DFT results

When strontium tin oxide (SrSnO2) (P21/c) is calculated with PBEsol, the hole mass (harmonic mean over directions) is 0.587 m_e. When cesium palladium platinum selenide (Cs2PdPt2Se4) (Fmmm) is calculated with rev-vdW-DF2, the hole mass (harmonic mean over directions) is 0.803 m_e and the energy of mixing from Cs2Pd3Se4 and Cs2Pt3Se4 in the Fmmm structure is -3.410 meV/atom. We ran PBE on Al2HfO5 (Cmcm) and found that its hole mass (harmonic mean over directions) is 1.092 m_e. We ran PBE on HfZrNi2Sn2 (R3m) and found that its hole mass (harmonic mean over directions) is 0.586 m_e, its shear modulus (Hill average) is 75.00 GPa, its Young's modulus (Hill average) is 187.3 GPa, its elastic constant C11 is 222.2 GPa and its elastic constant C12 is 73.22 GPa. When Ga2InB3N3P3 (P31m) is calculated with r²SCAN, the hole mass (harmonic mean over directions) is 0.377 m_e, the shear modulus (Hill average) is 109.6 GPa, the Young's modulus (Hill average) is 267.6 GPa, the highest zone-centre vibration of the computed cell is 874.0 cm⁻¹ and the energy of mixing from InBNP and GaBNP in the P3m1 structure is -4.957 meV/atom. When a free-standing 2D crystal of Ge2SSe (Pmc21) (1-layer) is calculated with rVV10, the hole mass (harmonic mean over directions) is 0.400 m_e. When Zn4CdSTe4 (Imm2) is calculated with PBE, the hole mass (harmonic mean over directions) is 0.186 m_e, the shear modulus (Hill average) is 21.39 GPa and the Young's modulus (Hill average) is 55.41 GPa. When a sheet of WSSe (R3m) (3 layers) is calculated with PBE+D3(BJ), the hole mass (harmonic mean over directions) is 0.905 m_e. We ran PBE+D3(BJ) on Cs3KAg2Bi2 intermetallic (Pm) and found that its hole mass (harmonic mean over directions) is 4.978 m_e and its energy of mixing from K2AgBi and Cs2AgBi in the Cmcm structure is 11.11 meV/atom. We ran TPSS on yttrium indium aluminum nitride (YInAl4N6) (Cm) and found that its hole mass (harmonic mean over directions) is 1.348 m_e. We ran rev-vdW-DF2 on a free-standing 2D crystal of HfSSe (P21/m) (2L) and found that its hole mass (harmonic mean over directions) is 0.215 m_e. When magnesium zinc aluminum oxide (MgZnAl4O8) (F-43m) is calculated with rSCAN (remark: doubtful), the hole mass (harmonic mean over directions) is 1.134 m_e. We ran LDA on AlGaS3 (R3c) and found that its hole mass (harmonic mean over directions) is 0.586 m_e, its shear modulus (Hill average) is 47.82 GPa, its Young's modulus (Hill average) is 124.8 GPa, its elastic constant C11 is 182.4 GPa, its elastic constant C12 is 83.03 GPa and its elastic constant C13 is 63.32 GPa. We ran PBEsol on lanthanum yttrium chloride (LaYCl6) (P-6) (remark: doubtful) and found that its hole mass (harmonic mean over directions) is 1.786 m_e. We ran r²SCAN+D3(BJ) on a free-standing 2D crystal of Sn4TeS3Se4 (P3m1) (1-layer) and found that its hole mass (harmonic mean over directions) is 0.440 m_e. When a free-standing 2D crystal of Sb2Se3 (Pnma) (1-layer) is calculated with PBEsol+D3 (remark: doubtful), the hole mass (harmonic mean over directions) is 0.523 m_e.